{"formula": "α-cristobalite SiO2(101) with 4.9 single silanols per nm²", "case": "band of the rock of CH3 bonded to Si (mixed with the motion of the slab's own bonds; the 3rd highest in wavenumber of 3 such; one mode per cell) at the reacting site before the step O-SiMe3* + AlCl3 → O-AlCl2* + SiMe3Cl (earlier: SiMe3(NMe2) binds at O-H and loses NMe2 as HNMe2), 1.6 nm² cell", "xc": "DFT (PBEsol)", "remark": "not checked against measurements; less sure, as it couples to atoms that were held", "infrared band strength per cell for out-of-plane polarisation [km/mol]": 0.6}
{"formula": "Si(110) surface with all other sites capped by H", "case": "band of the bend of SiH bonded to three Si (4 modes per cell) at the reacting site before the step Cl* + H* → HCl(g) (at two bonded surface atoms (Ge-Cl and Ge-H)), cell area 1.3 nm²", "xc": "r2SCAN+rVV10", "remark": "not checked against measurements", "infrared band strength per cell for out-of-plane polarisation [km/mol]": 1.7}
{"formula": "a-InGaZnO4 (6.9 OH/nm²)", "case": "band of the torsion of OH bonded to Ga (one mode per cell) at the reacting site before the step O-H* + O-AlMe2* → (O)2AlMe* + CH4 (earlier: AlMe3 monomer binds at O-H and loses Me as CH4), cell area 1.2 nm²", "xc": "rev-vdW-DF2", "remark": "not checked against measurements; one small patch, and a learned potential made the glass", "infrared band strength per cell for out-of-plane polarisation [km/mol]": 10}
{"formula": "β-Si3N4(0001) functionalized with NH2 at 6.0/nm² and NH at 6.0/nm²", "case": "band of the symmetric N-C stretch of CH3 bonded to N (2 modes per cell) at the reacting site before the step N-Hf(NH2)(NMe2)2* + NH3 → N-Hf(NH2)2(NMe2)* + HNMe2 (earlier: Hf(NMe2)4 binds at N-H and loses NMe2 as HNMe2, then NH3 replaces the grafted group's NMe2 with NH2, releasing HNMe2), cell area 1.5 nm²", "xc": "DFT (PBEsol)", "remark": "not checked against measurements", "infrared band strength per cell for out-of-plane polarisation [km/mol]": 22}
{"formula": "hydroxylated (-111)-oriented monoclinic HfO2 surface with 2.3 × 10¹⁴ terminal and 2.3 × 10¹⁴ bridging OH per cm²", "case": "band of the symmetric Hf-O stretch of O bonded to two Hf and Mo (mixed with the antisymmetric Mo-F stretch of F bonded to Hf and Mo; Hf-O stretch of OH bonded to two Hf; one mode per cell) at the reacting site before the step O-MoF5* + H2O → O-MoF4(OH)* + HF (earlier: MoF6 binds at O-H and loses F as HF), cell area 1.3 nm²", "xc": "rev-vdW-DF2", "remark": "not checked against measurements; other bonds also changed, which the equation doesn't show; less sure, as it couples to atoms that were held", "infrared band strength per cell for out-of-plane polarisation [km/mol]": 0.2}